Computed values

| formula | functional | remark | harmonic ΔG_ads at 200 °C, 10 Pa [eV] | harmonic ΔG_ads at 300 °C, 10 Pa [eV] | harmonic ΔG_ads at 400 °C, 10 Pa [eV] |
|---|---|---|---|---|---|
| SiF₂(ads) on Mo(111) | optB88-vdW//rev-vdW-DF2 | the same calculation in rev-vdW-DF2 missed its lab check on binding energies | -1.58 | -1.32 | -1.06 |
| CO(ads) on Rh(111) | optB88-vdW//rev-vdW-DF2 | the same calculation in rev-vdW-DF2 missed its lab check on binding energies | -0.83 | -0.59 | -0.35 |
| Al(C₂H₅)F₂ adsorbed on the Al-terminated Al₃Ta(110) surface | RPBE//rev-vdW-DF2 | the same calculation in rev-vdW-DF2 missed its lab check on binding energies | 0.04 | 0.32 | 0.60 |
| CO₂ adsorbed on the Si-terminated NbSi₂(101̄2) surface | rev-vdW-DF2 | this method missed its lab check on binding energies; the surface itself rearranges; some starts fell apart, so it may be short-lived | 0.57 | 0.81 | 1.05 |